DFT results

r²SCAN+rVV10 gives the band of the symmetric Ru-B stretch of B bonded to three Ru (one mode per cell) at the reacting site after the step BH3 → BH2* + H* on Ru(0001) (clean) (cell covering 1.0 square nanometres) (remark: not checked against measurements; the product may have lower forms) an infrared band strength per cell for out-of-plane polarisation of 0.0 km/mol.

PBEsol gives the band of the bend of OH bonded to Hf and Si (one mode per cell) at the reacting site before the step O-H* + O-HfBr3* → (O)2HfBr2* + HBr (earlier: HfBr4 binds at O-H and loses Br as HBr) on a-SiO2 (4.1 OH/nm²) (cell covering 1.5 square nanometres) (remark: not checked against measurements; one small patch, and a learned potential made the glass; rough, from few k-points) an absolute IR intensity A per cell (E ∥ surface, both directions summed) of 88 km/mol.

rev-vdW-DF2 gives the band of the bend of SiH bonded to three Si (2 modes per cell) at the reacting site after the step SbH3(g) → SbH2* + H* (at the two atoms of one dimer (bare Si and bare Si)) on clean 2×1-reconstructed Si(001) surface (cell covering 2.4 square nanometres) (remark: not checked against measurements; the product may have lower forms) an infrared band strength per cell for out-of-plane polarisation of 0.5 km/mol.